Calculated properties

r2SCAN with spin–orbit coupling predicts that holes in the valence band of monoclinic Ba(N3)Cl in P2_1/m, #11 (remark: The holes are so heavy that they may hop rather than move in bands, which the calculation assumes) has a S at carrier concentration 1e+18 cm⁻³ and T = 900 K of 858 uV/K, a S at carrier concentration 1e+19 cm⁻³ and T = 900 K of 659 uV/K, a S at carrier concentration 1e+20 cm⁻³ and T = 900 K of 461 uV/K and a S at carrier concentration 1e+21 cm⁻³ and T = 900 K of 261 uV/K.
HSE06 with spin–orbit coupling gives conduction electrons in triclinic CsCa(N3)3·H2O in P-1, #2 a S at carrier concentration 1e+18 cm⁻³ and T = 900 K of -724 uV/K, a S at carrier concentration 1e+19 cm⁻³ and T = 900 K of -526 uV/K, a S at carrier concentration 1e+20 cm⁻³ and T = 900 K of -327 uV/K and a S at carrier concentration 1e+21 cm⁻³ and T = 900 K of -130 uV/K.
HSE06 with spin–orbit coupling predicts that electrons in BaSrTiSe4 in P21/m has a S at carrier concentration 1e+18 cm⁻³ and T = 900 K of -691 uV/K, a S at carrier concentration 1e+19 cm⁻³ and T = 900 K of -493 uV/K, a S at carrier concentration 1e+20 cm⁻³ and T = 900 K of -298 uV/K and a S at carrier concentration 1e+21 cm⁻³ and T = 900 K of -126 uV/K.
r2SCAN with spin–orbit coupling gives holes in the valence band of orthorhombic CaGaB3O7 in Cmme, #67 a S at carrier concentration 1e+18 cm⁻³ and T = 900 K of 815 uV/K, a S at carrier concentration 1e+19 cm⁻³ and T = 900 K of 617 uV/K, a S at carrier concentration 1e+20 cm⁻³ and T = 900 K of 420 uV/K and a S at carrier concentration 1e+21 cm⁻³ and T = 900 K of 230 uV/K.
HSE06 with spin–orbit coupling gives holes in monoclinic As2Se3 in P21/c a S at carrier concentration 1e+18 cm⁻³ and T = 900 K of 695 uV/K, a S at carrier concentration 1e+19 cm⁻³ and T = 900 K of 496 uV/K, a S at carrier concentration 1e+20 cm⁻³ and T = 900 K of 300 uV/K and a S at carrier concentration 1e+21 cm⁻³ and T = 900 K of 122 uV/K.
r2SCAN with spin–orbit coupling predicts that conduction electrons in cubic double perovskite Sr2CaWO6 has a S at carrier concentration 1e+18 cm⁻³ and T = 900 K of -780 uV/K, a S at carrier concentration 1e+19 cm⁻³ and T = 900 K of -582 uV/K, a S at carrier concentration 1e+20 cm⁻³ and T = 900 K of -384 uV/K and a S at carrier concentration 1e+21 cm⁻³ and T = 900 K of -188 uV/K.
HSE06 with spin–orbit coupling predicts that conduction electrons in tetragonal SrGaAlS4 in P4/nbm, #125 has a S at carrier concentration 1e+18 cm⁻³ and T = 900 K of -530 uV/K, a S at carrier concentration 1e+19 cm⁻³ and T = 900 K of -334 uV/K and a S at carrier concentration 1e+20 cm⁻³ and T = 900 K of -159 uV/K.
HSE06 with spin–orbit coupling predicts that electrons in Ga7AlSb8 in F-43m has a S at carrier concentration 1e+18 cm⁻³ and T = 900 K of -511 uV/K, a S at carrier concentration 1e+19 cm⁻³ and T = 900 K of -349 uV/K and a S at carrier concentration 1e+20 cm⁻³ and T = 900 K of -184 uV/K.
r2SCAN with spin–orbit coupling predicts that conduction electrons in half-Heusler TiPdSn (remark: The undoped crystal's own electrons and holes change the coefficient by 10 μV/K or more up to 10¹⁹ per cm³ at 600 K and up to 10²⁰ at 900 K, and the second set's often at heavier doping and lower temperature too. Those values hang on the gap, and on giving electrons and holes the same relaxation time. HSE06 gives these bands a gap of 0.71 eV) has a S at carrier concentration 1e+18 cm⁻³ and T = 900 K of -29 uV/K, a S at carrier concentration 1e+19 cm⁻³ and T = 900 K of -116 uV/K, a S at carrier concentration 1e+20 cm⁻³ and T = 900 K of -324 uV/K and a S at carrier concentration 1e+21 cm⁻³ and T = 900 K of -180 uV/K.
r2SCAN with spin–orbit coupling predicts that holes in the valence band of rhombohedral AlGeSe in R-3m, #166 (remark: The undoped crystal's own electrons and holes change the coefficient by 10 μV/K or more up to 10¹⁸ per cm³ at 900 K, and the second set's often at heavier doping and lower temperature too. Those values hang on the gap, and on giving electrons and holes the same relaxation time. r2SCAN usually makes a gap too narrow. HSE06 gives these bands a gap of 1.27 eV) has a S at carrier concentration 1e+18 cm⁻³ and T = 900 K of 515 uV/K, a S at carrier concentration 1e+19 cm⁻³ and T = 900 K of 364 uV/K, a S at carrier concentration 1e+20 cm⁻³ and T = 900 K of 187 uV/K and a S at carrier concentration 1e+21 cm⁻³ and T = 900 K of 58 uV/K.
r2SCAN with spin–orbit coupling gives conduction electrons in tetragonal MgHgCd2Se4 in I-42m, #121 a S at carrier concentration 1e+18 cm⁻³ and T = 900 K of -374 uV/K, a S at carrier concentration 1e+19 cm⁻³ and T = 900 K of -191 uV/K and a S at carrier concentration 1e+20 cm⁻³ and T = 900 K of -68 uV/K.
r2SCAN with spin–orbit coupling gives conduction electrons in cubic Rb2PbCl6 in Fm-3m, #225 a S at carrier concentration 1e+18 cm⁻³ and T = 900 K of -528 uV/K, a S at carrier concentration 1e+19 cm⁻³ and T = 900 K of -332 uV/K and a S at carrier concentration 1e+20 cm⁻³ and T = 900 K of -153 uV/K.
HSE06 with spin–orbit coupling predicts that holes in the valence band of orthorhombic Al2SeO6 in Pnnm, #58 has a S at carrier concentration 1e+18 cm⁻³ and T = 900 K of 722 uV/K, a S at carrier concentration 1e+19 cm⁻³ and T = 900 K of 524 uV/K, a S at carrier concentration 1e+20 cm⁻³ and T = 900 K of 328 uV/K and a S at carrier concentration 1e+21 cm⁻³ and T = 900 K of 146 uV/K.
r2SCAN with spin–orbit coupling predicts that holes in Sr(OH)2·H2O in Pmc21 has a S at carrier concentration 1e+18 cm⁻³ and T = 900 K of 827 uV/K, a S at carrier concentration 1e+19 cm⁻³ and T = 900 K of 629 uV/K, a S at carrier concentration 1e+20 cm⁻³ and T = 900 K of 431 uV/K and a S at carrier concentration 1e+21 cm⁻³ and T = 900 K of 236 uV/K.
r2SCAN with spin–orbit coupling predicts that holes in the valence band of triclinic KH2PO4 in P-1, #2 (remark: The holes are so heavy that they may hop rather than move in bands, which the calculation assumes) has a S at carrier concentration 1e+18 cm⁻³ and T = 900 K of 809 uV/K, a S at carrier concentration 1e+19 cm⁻³ and T = 900 K of 610 uV/K, a S at carrier concentration 1e+20 cm⁻³ and T = 900 K of 412 uV/K and a S at carrier concentration 1e+21 cm⁻³ and T = 900 K of 211 uV/K.
r2SCAN with spin–orbit coupling predicts that holes in the valence band of tetragonal TaO2 in I4_1/a, #88 (remark: The undoped crystal's own electrons and holes change the coefficient by 10 μV/K or more up to 10¹⁸ per cm³ at 300 K, up to 10²⁰ at 600 K and up to 10²⁰ at 900 K, and the second set's often at heavier doping and lower temperature too. Those values, of which some even have their sign reversed, hang on the gap, and on giving electrons and holes the same relaxation time. r2SCAN usually makes a gap too narrow. HSE06 gives these bands a gap of 1.07 eV) has a S at carrier concentration 1e+18 cm⁻³ and T = 900 K of -240 uV/K, a S at carrier concentration 1e+19 cm⁻³ and T = 900 K of -224 uV/K, a S at carrier concentration 1e+20 cm⁻³ and T = 900 K of 13 uV/K and a S at carrier concentration 1e+21 cm⁻³ and T = 900 K of 213 uV/K.